DFT results

| crystal | symmetry | theory | thermal expansion coefficient along the a axis at 300 K [ppm/°C] | axial thermal expansivity (1/b)(db/dT) at 300 K [ppm/°C] | axial thermal expansivity αc at 300 K [ppm/°C] |
|---|---|---|---|---|---|
| BaMgF4 | Cmc21, No. 36 | r2SCAN | 17.4 | 22.0 | 12.3 |